Crystal & Case & Functional & Result \\
\hline
two-atom system of uncharged In and I in free space & lowest state identified, negative values mean the iodine end is negative & scalar-relativistic r²SCAN & dipole moment function μ(R) at R = 2.4 Å -0.86 D \\
gaseous ZnCl(hmds) & hmds: bis(trimethylsilyl)amido & PBE0-D3(BJ) & dipole moment μ 2.21 D; highest occupied molecular orbital eigenvalue, ε$_{HOMO}$ -7.03 eV; theoretical E$_{gap}$ (HOMO-LUMO) 6.18 eV; zero-point vibrational correction 602.9 kJ/mol; standard molar entropy at 298 K 587 J/(mol K); harmonic ν̃ of the most intense IR band 994 1/cm \\
an isolated pair of neutral B and Br atoms & lowest electronic state found, positive if the Br end is positive & scalar-relativistic r²SCAN & dipole moment function μ(R) at R = 0.125 Å 0.82 D; dipole moment function μ(R) at R = 0.15 Å 0.62 D; dipole moment function μ(R) at R = 0.2 Å 0.30 D; dipole moment function μ(R) at R = 0.25 Å -1.30 D; dipole moment function μ(R) at R = 0.3 Å -0.81 D; dipole moment function μ(R) at R = 0.35 Å -1.37 D \\
gaseous ZnEt(SMe) & name: ethyl(methanethiolato)zinc & ωB97M-V without VV10//ωB97X-D3(BJ) & molecular dipole moment 1.79 D \\
gaseous CH3CH(CH3)OH & - & ωB97X-D3(BJ) & molecular dipole moment 1.70 D \\
two-atom system of uncharged S and Te in free space & lowest state identified, negative values mean the tellurium end is negative & scalar-relativistic r²SCAN & dipole moment function μ(R) at R = 0.25 Å 4.21 D; dipole moment function μ(R) at R = 0.3 Å 1.74 D; dipole moment function μ(R) at R = 0.35 Å 2.30 D; dipole moment function μ(R) at R = 0.45 Å -2.67 D; dipole moment function μ(R) at R = 0.5 Å -3.12 D; dipole moment function μ(R) at R = 0.6 Å -0.63 D \\
gaseous Co(allyl)(CO)3 & - & PBE0-D3(BJ) & dipole moment μ 2.04 D; highest occupied molecular orbital eigenvalue, ε$_{HOMO}$ -6.67 eV; theoretical E$_{gap}$ (HOMO-LUMO) 5.75 eV; zero-point vibrational correction 255.3 kJ/mol; standard molar entropy at 298 K 425 J/(mol K); harmonic ν̃ of the most intense IR band 2111 1/cm \\
two-atom system of uncharged V and Ga in free space & lowest state identified, negative values mean the gallium end is negative & scalar-relativistic r²SCAN & dipole moment function μ(R) at R = 1.2 Å -5.06 D; dipole moment function μ(R) at R = 1.3 Å -4.84 D; dipole moment function μ(R) at R = 1.4 Å -2.82 D; dipole moment function μ(R) at R = 1.5 Å -3.08 D; dipole moment function μ(R) at R = 1.6 Å -0.48 D; dipole moment function μ(R) at R = 1.8 Å -1.12 D \\
gaseous SiCl2(CH2CH2CH3)(OSiH2OSiH2OSiH2OSiH2Cl) & - & ωB97X-D3(BJ) & molecular dipole moment 1.08 D \\
gaseous AlMe(OH)2 & name: dihydroxo(methyl)aluminium & ωB97M-V without VV10//ωB97X-D3(BJ) & molecular dipole moment 1.46 D \\
gaseous Zr(NCO)4 & - & PBE0-D3(BJ) & dipole moment μ 0.01 D; highest occupied molecular orbital eigenvalue, ε$_{HOMO}$ -9.08 eV; theoretical E$_{gap}$ (HOMO-LUMO) 6.45 eV; zero-point vibrational correction 139.6 kJ/mol; standard molar entropy at 298 K 503 J/(mol K); harmonic ν̃ of the most intense IR band 2327 1/cm \\
gaseous MgPhCl & - & PBE0-D3(BJ) & dipole moment μ 2.18 D; highest occupied molecular orbital eigenvalue, ε$_{HOMO}$ -7.31 eV; theoretical E$_{gap}$ (HOMO-LUMO) 6.08 eV; zero-point vibrational correction 239.9 kJ/mol; standard molar entropy at 298 K 366 J/(mol K); harmonic ν̃ of the most intense IR band 526 1/cm \\
gaseous Zr(MeCp)(OMe)3 & - & PBE0-D3(BJ) & dipole moment μ 1.44 D; highest occupied molecular orbital eigenvalue, ε$_{HOMO}$ -6.73 eV; theoretical E$_{gap}$ (HOMO-LUMO) 6.50 eV; zero-point vibrational correction 619.4 kJ/mol; standard molar entropy at 298 K 578 J/(mol K); harmonic ν̃ of the most intense IR band 1207 1/cm \\
gaseous Fe(CO)3(NMe3) & name: tricarbonyl(trimethylamine)iron & ωB97M-V without VV10//ωB97X-D3(BJ) & molecular dipole moment 6.50 D \\
two-atom system of uncharged Cd and Hg in free space & lowest state identified, negative values mean the mercury end is negative & scalar-relativistic r²SCAN & dipole moment function μ(R) at R = 2.6 Å 0.24 D; dipole moment function μ(R) at R = 2.8 Å 0.18 D; dipole moment function μ(R) at R = 3 Å 0.12 D \\
two-atom system of uncharged S and Br in free space & lowest state identified, negative values mean the bromine end is negative & scalar-relativistic r²SCAN & dipole moment function μ(R) at R = 0.2 Å -0.56 D; dipole moment function μ(R) at R = 0.25 Å -2.55 D; dipole moment function μ(R) at R = 0.3 Å -3.63 D; dipole moment function μ(R) at R = 0.35 Å -1.98 D; dipole moment function μ(R) at R = 0.4 Å -1.97 D; dipole moment function μ(R) at R = 0.45 Å -0.43 D \\
gaseous MoCl5(NEt2) & - & PBE0-D3(BJ) & dipole moment μ 6.44 D; highest occupied molecular orbital eigenvalue, ε$_{HOMO}$ -8.00 eV; theoretical E$_{gap}$ (HOMO-LUMO) 2.96 eV; zero-point vibrational correction 384.8 kJ/mol; standard molar entropy at 298 K 541 J/(mol K); harmonic ν̃ of the most intense IR band 370 1/cm \\
gaseous Ti(OiPr)3 & name: triisopropoxotitanium & ωB97M-V without VV10//ωB97X-D3(BJ) & molecular dipole moment 1.00 D \\
two-atom system of uncharged Si and I in free space & lowest state identified, negative values mean the iodine end is negative & scalar-relativistic r²SCAN & dipole moment function μ(R) at R = 1.2 Å 3.00 D; dipole moment function μ(R) at R = 1.3 Å 2.84 D; dipole moment function μ(R) at R = 1.4 Å 2.76 D; dipole moment function μ(R) at R = 1.5 Å 2.72 D; dipole moment function μ(R) at R = 1.6 Å 2.65 D; dipole moment function μ(R) at R = 1.8 Å 2.30 D \\
gaseous NHBr & name: bromohydridonitrogen & ωB97M-V without VV10//ωB97X-D3(BJ) & molecular dipole moment 1.40 D \\
gaseous BeCl2 & name: beryllium dichloride & ωB97M-V without VV10//ωB97X-D3(BJ) & molecular dipole moment 0.00 D \\
gaseous Hf(CH3)2Cp2 & - & ωB97X-D3(BJ) & molecular dipole moment 1.90 D \\
two-atom system of uncharged Nb and Hg in free space & lowest state identified, negative values mean the mercury end is negative & scalar-relativistic r²SCAN & dipole moment function μ(R) at R = 0.35 Å -3.41 D; dipole moment function μ(R) at R = 0.4 Å -4.88 D; dipole moment function μ(R) at R = 0.45 Å -1.39 D; dipole moment function μ(R) at R = 0.5 Å -2.67 D; dipole moment function μ(R) at R = 0.6 Å -5.89 D; dipole moment function μ(R) at R = 0.7 Å -5.76 D \\
gaseous SiBr3CH2CH3 & - & ωB97X-D3(BJ) & molecular dipole moment 2.09 D \\
gaseous ZnCl2(OMe2) & - & PBE0-D3(BJ) & dipole moment μ 5.43 D; highest occupied molecular orbital eigenvalue, ε$_{HOMO}$ -8.37 eV; theoretical E$_{gap}$ (HOMO-LUMO) 7.57 eV; zero-point vibrational correction 221.5 kJ/mol; standard molar entropy at 298 K 407 J/(mol K); harmonic ν̃ of the most intense IR band 945 1/cm \\
gaseous Zn(acac)2 & acac: acetylacetonato & PBE0-D3(BJ) & dipole moment μ 0.00 D; highest occupied molecular orbital eigenvalue, ε$_{HOMO}$ -6.66 eV; theoretical E$_{gap}$ (HOMO-LUMO) 5.40 eV; zero-point vibrational correction 592.5 kJ/mol; standard molar entropy at 298 K 556 J/(mol K); harmonic ν̃ of the most intense IR band 1645 1/cm \\
two-atom system of uncharged Kr and Ba in free space & lowest state identified, negative values mean the barium end is negative & scalar-relativistic r²SCAN & dipole moment function μ(R) at R = 0.35 Å -1.99 D; dipole moment function μ(R) at R = 0.4 Å -3.20 D; dipole moment function μ(R) at R = 0.45 Å 1.09 D; dipole moment function μ(R) at R = 0.5 Å -0.53 D; dipole moment function μ(R) at R = 0.6 Å -0.73 D; dipole moment function μ(R) at R = 0.7 Å -0.29 D \\
gaseous In(CH2tBu)2(acac) (CH2tBu has SMILES CC(C)(C)[CH2-]) & from the crystal with space group P-1, 2 formula units per primitive cell & rev-vdW-DF2 & molecular dipole moment 1.72 D; minimum harmonic wave number 23 1/cm; mean In–O bond distance 2.204 Å; mean In–C bond distance 2.184 Å \\
gaseous Zn(OH)(Me-amd) & name: (N,N'-dimethylacetamidinato)(hydroxo)zinc & ωB97M-V without VV10//ωB97X-D3(BJ) & molecular dipole moment 4.34 D \\
gaseous YCl2(OH) & - & PBE0-D3(BJ) & dipole moment μ 3.10 D; highest occupied molecular orbital eigenvalue, ε$_{HOMO}$ -8.71 eV; theoretical E$_{gap}$ (HOMO-LUMO) 6.38 eV; zero-point vibrational correction 37.8 kJ/mol; standard molar entropy at 298 K 350 J/(mol K); harmonic ν̃ of the most intense IR band 660 1/cm \\
gaseous BBr3(CO) & - & PBE0-D3(BJ) & dipole moment μ 2.21 D; highest occupied molecular orbital eigenvalue, ε$_{HOMO}$ -8.03 eV; theoretical E$_{gap}$ (HOMO-LUMO) 5.25 eV; zero-point vibrational correction 37.9 kJ/mol; standard molar entropy at 298 K 376 J/(mol K); harmonic ν̃ of the most intense IR band 2273 1/cm \\
gaseous HfH(CH3O)3 & - & ωB97X-D3(BJ) & molecular dipole moment 2.86 D \\